Computed values

When Co on In's site in bixbyite In2O3 [Ia-3] (charge -1, spin 3/2, on the In site with 6 O at a mean 2.19 Å, about C2 symmetry, nucleus: In with 6 O at 2.16 to 2.21 Å, 3.78 Å from the atom with the most spin, mean of 2 alike) is calculated with HSE06 (remark: rough, as it's sensitive to the k-mesh; the isotropic part lacks core polarization), the isotropic part of the ¹¹⁵In hyperfine interaction is 8.12 MHz and the ¹¹⁵In dipolar hyperfine coupling T (A∥ = A_iso + 2T) is 0.55 MHz.